Computed values

Within r2SCAN, cubic ordered Hf0.25Ti0.75Se2 [P-43m, cubic] (on the lattice of HfZr3Se8) is found to have an average nearest-neighbour interatomic distance of 2.689 Å and a mean bond length between the Ti site and its 8 nearest neighbours of 2.843 Å. Within PBEsol, tetragonal Al2NiRu [P4/mmm, tetragonal] (-1.5% uniaxial strain along [100], other dimensions held) is found to have an average nearest-neighbour interatomic distance of 2.520 Å, a shortest center-to-vertex distance in the Ni coordination polyhedron of 2.517 Å and a first-shell Ni bond distance (max.) of 2.971 Å. monoclinic AgCr2CuSe4 [Cm, monoclinic] (+3% biaxial strain in the (001) plane, other dimensions held) was studied in LDA, where its average nearest-neighbour interatomic distance equals 2.471 Å, its shortest center-to-vertex distance in the Se coordination polyhedron equals 2.431 Å and its first-shell Se bond distance (max.) equals 2.687 Å. Within PBE, ZnGeN2 [P-6m2] (on the lattice of ZnSiN2) is found to have an average nearest-neighbour interatomic distance of 1.932 Å and a mean bond length between the Ge site and its 5 nearest neighbours of 2.012 Å. monoclinic InN6Sc5 [C2/m, monoclinic] (+3% biaxial strain in the (001) plane, other dimensions held) was studied in PBEsol, where its average nearest-neighbour interatomic distance equals 2.239 Å, its shortest center-to-vertex distance in the Sc coordination polyhedron equals 2.205 Å and its first-shell Sc bond distance (max.) equals 2.337 Å. tetragonal AlAs4Ga3N8 [P-4, tetragonal] (on the lattice of In4Ga3AlN8) was studied in PBE, where its average nearest-neighbour interatomic distance equals 1.969 Å and its mean bond length between the As site and its 4 nearest neighbours equals 2.169 Å. trigonal ordered In0.5Al0.5N [P3m1, trigonal] (on the lattice of ScAlN2) was studied in PBE, where its average nearest-neighbour interatomic distance equals 1.950 Å and its mean bond length between the In site and its 4 nearest neighbours equals 2.092 Å. rhombohedral FeIn2O6Ru [R3, rhombohedral] (on the lattice of Bi2RuFeO6) was studied in PBEsol (remark: doubtful), where its average nearest-neighbour interatomic distance equals 2.054 Å and its mean bond length between the In site and its 6 nearest neighbours equals 2.266 Å. Within PBE, a nanosheet of NbO2 is found to have an average nearest-neighbour interatomic distance of 2.082 Å, a z_max − z_min of the atomic positions of 2.355 Å, a unit-cell parameter a of 2.975 Å and a mean bond length between the O site and its 3 nearest neighbours of 2.082 Å. Within PBE, cubic BaO3Zr (+4.5% biaxial strain in the (001) plane, other dimensions held) is found to have an average nearest-neighbour interatomic distance of 2.345 Å, a shortest center-to-vertex distance in the Zr coordination polyhedron of 2.118 Å and a first-shell Zr bond distance (max.) of 2.213 Å. Within PBEsol, rhombohedral Si2Sr [R-3m, rhombohedral] (on the lattice of CaSi2) is found to have an average nearest-neighbour interatomic distance of 2.618 Å and a mean bond length between the Sr site and its 8 nearest neighbours of 3.076 Å. Within PBEsol, a nanosheet of NbRuTe4 (on the lattice of TaNbTe4) is found to have an average nearest-neighbour interatomic distance of 2.693 Å, a z_max − z_min of the atomic positions of 3.712 Å and a mean bond length between the Ru site and its 6 nearest neighbours of 2.679 Å. orthorhombic C2N3Nb3Ta2 [Amm2, orthorhombic] (+2% biaxial strain in the (001) plane, other dimensions held) was studied in r2SCAN, where its average nearest-neighbour interatomic distance equals 2.255 Å, its shortest center-to-vertex distance in the N coordination polyhedron equals 2.215 Å and its first-shell N bond distance (max.) equals 2.316 Å. Within PBE, orthorhombic HfO6Si2 [C222, orthorhombic] (+4.5% shear strain between [001] and [100]) is found to have an average nearest-neighbour interatomic distance of 1.664 Å, a shortest center-to-vertex distance in the Hf coordination polyhedron of 1.939 Å and a first-shell Hf bond distance (max.) of 1.949 Å. K2PdF4 [I4/mmm] (on the lattice of K2PtF4) was studied in PBEsol, where its average nearest-neighbour interatomic distance equals 2.227 Å and its mean bond length between the Pd site and its 6 nearest neighbours equals 2.164 Å. Pb3Se2Te [C2/c] (-2.4% biaxial strain in the (100) plane, other dimensions held) was studied in PBE, where its average nearest-neighbour interatomic distance equals 3.072 Å, its shortest center-to-vertex distance in the Te coordination polyhedron equals 3.173 Å and its first-shell Te bond distance (max.) equals 3.211 Å. rhombohedral ordered Zr0.5Ti0.5N [R-3m, rhombohedral] (+1.6% biaxial strain in the (0001) plane, other dimensions held) was studied in PBEsol, where its average nearest-neighbour interatomic distance equals 2.195 Å, its shortest center-to-vertex distance in the Zr coordination polyhedron equals 2.263 Å and its first-shell Zr bond distance (max.) equals 2.263 Å. Within PBEsol, a sheet of TiReS4 is found to have an average nearest-neighbour interatomic distance of 2.371 Å, a z_max − z_min of the atomic positions of 3.076 Å, a unit-cell parameter a of 3.159 Å, a b-axis lattice constant of 5.561 Å and a mean bond length between the Ti site and its 6 nearest neighbours of 2.403 Å. pyrite P2Pt (+3% biaxial strain in the (001) plane, other dimensions held) was studied in PBEsol, where its average nearest-neighbour interatomic distance equals 2.284 Å, its shortest center-to-vertex distance in the P coordination polyhedron equals 2.220 Å and its first-shell P bond distance (max.) equals 2.452 Å. Within PBE+D3(BJ), rhombohedral SbScSeTe2 [R3m, rhombohedral] (on the lattice of SbGaSeTe2) is found to have an average nearest-neighbour interatomic distance of 2.845 Å and a mean bond length between the Sc site and its 6 nearest neighbours of 2.813 Å. IrAl [Pm-3m] (on the lattice of CoAl) was studied in PBE, where its average nearest-neighbour interatomic distance equals 2.469 Å and its mean bond length between the Ir site and its 8 nearest neighbours equals 2.469 Å. monoclinic CGeSi2 [Cm, monoclinic] (+2% biaxial strain in the (010) plane, other dimensions held) was studied in PBEsol, where its average nearest-neighbour interatomic distance equals 2.065 Å, its shortest center-to-vertex distance in the Ge coordination polyhedron equals 2.296 Å and its first-shell Ge bond distance (max.) equals 2.445 Å. Within PBEsol, cubic AsCl6CuK2 [Fm-3m, cubic] (on the lattice of K2CuSbCl6) is found to have an average nearest-neighbour interatomic distance of 2.737 Å and a mean bond length between the As site and its 6 nearest neighbours of 2.548 Å. La2MoFeGe2 [P-4m2] (on the lattice of La2MoFeSi2) was studied in PBE, where its average nearest-neighbour interatomic distance equals 2.740 Å and its mean bond length between the Ge site and its 4 nearest neighbours equals 2.576 Å.